Calculated properties

compound, system, functional, remark, result
"P-doped Si3Ge (P-4m2, 0.521% of Si sites substituted, 1.9×10²⁰ cm⁻³)", "ordered alloy, periodic array of neutral dopants, site beside 4 Si, at the undoped r2SCAN lattice, site symmetry -42m, no spin-orbit coupling", LAK on r²SCAN geometries, "not checked against measurements; another form is close in energy, and other methods may prefer it", impurity scattering potential for electrons (rms matrix element times cell volume) at q = 0.40 Å⁻¹ and 0.20 eV from the conduction band edge 24 eV Å³
GaN:B (P6₃mc) with [B] = 6.1×10²⁰ cm⁻³ (1.39% of Ga sites), "periodic array of neutral dopants, at the undoped r2SCAN lattice, no spin-orbit coupling", LAK on r²SCAN geometries, not checked against measurements, impurity scattering potential for electrons (rms matrix element times cell volume) at q = 0.40 Å⁻¹ and 0.65 eV from the conduction band edge 36 eV Å³
α-Ga2O3:Hf (R-3c) with 1.56% of Ga replaced by Hf (6.5 × 10^20 cm^-3), "periodic array of neutral dopants, at the undoped r2SCAN lattice, no spin-orbit coupling", TASK on r²SCAN geometries, not checked against measurements, impurity scattering potential for electrons (rms matrix element times cell volume) at q = 0.59 Å⁻¹ and 1.04 eV from the conduction band edge 23 eV Å³
α-Ga2O3 (R-3c) with W at 6.25% of the Ga positions and a dopant density of 2.6 × 10²¹ /cm³, "periodic array of neutral dopants, at the undoped r2SCAN lattice, no spin-orbit coupling", TASK on r²SCAN geometries, not checked against measurements, impurity scattering potential for electrons (rms matrix element times cell volume) at q = 0.86 Å⁻¹ and 1.91 eV from the conduction band edge 15 eV Å³
"Se-doped InSb (F-43m, 4.5×10²⁰ cm⁻³, 3.12% of Sb sites substituted)", "periodic array of neutral dopants, at the undoped r2SCAN+rVV10 lattice, no spin-orbit coupling", TASK on r²SCAN geometries, not checked against measurements, impurity scattering potential for electrons (rms matrix element times cell volume) at q = 0.83 Å⁻¹ and 0.74 eV from the conduction band edge 240 eV Å³
diamond (Fd-3m) with As on 1.56% of the C sites (2.8×10²¹ cm⁻³), "periodic array of neutral dopants, at the undoped r2SCAN lattice, no spin-orbit coupling", LAK on r²SCAN geometries, not checked against measurements, impurity scattering potential for electrons (rms matrix element times cell volume) at q = 0.88 Å⁻¹ and 0.00 eV from the conduction band edge 42 eV Å³
BP (F-43m) with Ge on 3.12% of the B sites (1.3×10²¹ cm⁻³), "periodic array of neutral dopants, at the undoped r2SCAN lattice, no spin-orbit coupling", r2SCAN, not checked against measurements, impurity scattering potential for electrons (rms matrix element times cell volume) at q = 0.69 Å⁻¹ and 0.04 eV from the conduction band edge 10 eV Å³
α-Ga2O3:F (R-3c) with 1.04% of O replaced by F (6.5 × 10^20 cm^-3), "periodic array of neutral dopants, at the undoped r2SCAN lattice, no spin-orbit coupling", TASK on r²SCAN geometries, not checked against measurements, impurity scattering potential for electrons (rms matrix element times cell volume) at q = 0.59 Å⁻¹ and 1.04 eV from the conduction band edge 42 eV Å³